Calculated properties

WTa2Pt (P4/mmm) was studied in PET-OMAD-S (machine-learned potential), where its volume equals 16.4 Å³ per atom.

Sr2Ag6AlGa3 (P-6m2) was studied in PET-OMat-S (machine-learned potential), where its volume equals 21.3 Å³ per atom.